DFT results

amorphous Ga-Zn oxide (Ga:Zn = 1:1), O atom (bonded to 2 Ga and 1 Zn at 1.81 to 1.95 Å) (the lower in coupling of 2 such), defect-free, quenched sample 4
functional: r²SCAN with semicore states
remark: such values missed their lab check; a learned potential made the glass; the sign means little, as η is near 1
oxygen-17 quadrupolar coupling C_Q: -4.48 MHz